DFT results

One H2 molecule in Si-rich a-SiN:H with 13 at.% H (Si$_{52}$N$_{56}$H$_{16}$ model) (at one cell's bottleneck, in a ring of 6 Si and 4 N atoms, centred 1.81 Å from the nearest atom of the undisturbed glass, closest contact H to N 1.81 Å, at the transition state) was studied in r2SCAN+rVV10 (remark: the glass is a bond-switching model), where its highest harmonic frequency from the guest-only partial Hessian equals 4050 cm^-1, its 2nd highest harmonic eigenfrequency of the guest with the glass immobilised equals 1070 cm^-1, its 3rd highest harmonic frequency from the guest-only partial Hessian equals 680 cm^-1, its 4th highest harmonic vibrational wavenumber of the guest in the rigid glass equals 630 cm^-1 and its 5th highest harmonic vibrational wavenumber of the guest in the rigid glass equals 330 cm^-1.